{"formula": "eta-AuSn4", "sg": "Ccce", "case": "uniaxial strain ∥ [001]: -0.8%", "xc": "r2SCAN", "first-shell Au bond distance (max.) [Å]": 2.897, "mean strain normal to the load axis [%]": 0.256}